First-principles data

Calculations on a (11-20)-oriented surface of indium aluminum oxide (InAlO3) (R3m) (6.5 Å film) with DFT (LDA) yield an electron affinity of 5.24 eV. With DFT-HSE06, we obtain for ordered Si0.625Ge0.375 (P-43m) a calculated band gap of 1.06 eV. With DFT (LDA), we obtain for the (10-10) surface of TiSiC2 (P63mc) (14.0 Å film) an electron affinity of 4.57 eV. Calculations on the (11-20) surface of MoP (P-6m2) (8.1 Å film) with DFT-PBE yield a surface energy of 2.40 J/m2. With MACE-MPA-0 (machine-learned potential), we obtain for Sn3Ge3P7N (P-6) a volume of 26.8 Å³/atom. Calculations on Se_S in a sheet of tin sulfide (SnS2) (1 in 24) with DFT-PBEsol yield an electron affinity of 5.20 eV. With PET-OMat-S+D3(BJ) (machine-learned potential), we obtain for the (100) surface of Sc3In2N5 (C2/m) (14.0 Å film) a surface energy of 3.15 J/m2. With PET-OMat-S+D3(BJ) (machine-learned potential), we obtain for a sheet of Bi2Sb2SeTe5 (P2/m) (1 layer) a cleavage energy of 0.40 J/m2. Calculations on PtRuGeSi (P2_1) with DFT-PBE yield a volume of 14.4 Å³/atom. With DFT-PBE, we obtain for NaYBi intermetallic (I4/mmm) a density of states within about 0.2 eV of the Fermi level of 0.448 states/eV per atom, a shear modulus (Hill average) of 25.23 GPa, a Young's modulus (Hill average) of 61.32 GPa, an elastic constant C11 of 73.80 GPa, an elastic constant C12 of 35.42 GPa and an elastic constant C13 of 12.46 GPa. Calculations on a two-dimensional structure of niobium tin sulfide (NbSnS4) (P2/m) (3 layers) with PBE+D3(BJ) yield a work function of 5.72 eV. With DFT-PBE, we obtain for a (11-20)-oriented surface of tantalum niobium silicide (TaNbSi) (P3m1) (8.4 Å film) a work function of 4.18 eV. With PET-OMat-S (machine-learned potential), we obtain for neutral Li_i in ordered Ge0.7Si0.3 (Cm) (30-atom cell, Ge-rich) a formation energy of 0.01 eV. Calculations on Sb substituting for Mo in WMoN2 (P3m1) (25% Sb) with DFT-PBE (remark: doubtful: the average over energy may be far from the value at the Fermi level itself, and can even change the other way) yield a density of states within about 0.4 eV of the Fermi level of 0.557 states/eV per atom. With DFT-PBE, we obtain for a (11-20)-oriented surface of PtSeTe (P3m1) (5.9 Å film) a mean distance to the nearest neighbour of 2.539 Å, a distance between the film's outermost nuclei of 3.697 Å and a shortest distance between two atoms of 2.454 Å. With DFT-PBEsol, we obtain for a (100)-oriented surface of cadmium magnesium selenide (Cd2MgSe3) (I-4m2) (8.6 Å film) an electron affinity of 4.19 eV. With PET-OMat-S (machine-learned potential), we obtain for a (10-10)-oriented surface of scandium silver germanide (ScAgGe) (P-62m) (9.8 Å film) a surface energy of 1.29 J/m2. With GLLB-SC, we obtain for matlockite-type SrFCl (P4/nmm) an electron effective mass of 0.60 m_e. Calculations on a (100)-oriented surface of copper thallium selenide (Cu2TlSe2) (I4/mmm) (7.6 Å film) with BLYP (remark: doubtful: it includes the strain energy of another functional's geometry) yield a surface energy of 0.08 J/m2. Calculations on neutral V_Si (site 1 of 2) in PbSiC2 (P3m1) (32-atom cell, from the pure elements) with DFT-PBEsol yield a formation energy of 6.34 eV. With DFT (LDA), we obtain for neutral Ge_i in MgGeN2 (P3m1) (under +1.6% of biaxial strain in the (0001) plane (on the ordered crystal's own axes), 36-atom cell, from the pure elements) (remark: doubtful: it includes the strain energy of another functional's geometry) a formation energy of 4.52 eV. With DFT-PBE, we obtain for O_N (next to 2 Hf and 4 Ti) in ordered Hf0.2Ti0.8N (C2/m) (1 in 15) a lattice constant a of 10.13 Å, a lattice constant b of 3.060 Å, a lattice constant c of 7.480 Å, a mean distance from the doped site to its 6 nearest neighbours of 2.266 Å and a change in volume per atom of 0.320 %. Calculations on a (001)-oriented surface of α-PbO2-type SnO2 (10.5 Å film) with DFT-r2SCAN yield an electron affinity of 6.47 eV. As measured, SnO2 (P42/mnm) has an electron affinity of 4.5 eV. With DFT-r2SCAN, we obtain for Sb_Bi in BiPd intermetallic (P6_3/mmc) (12.5% Sb) a lattice constant a of 4.238 Å, a lattice constant c of 5.763 Å, a mean distance from the doped site to its 6 nearest neighbours of 2.740 Å and a change in volume per atom of -1.099 %.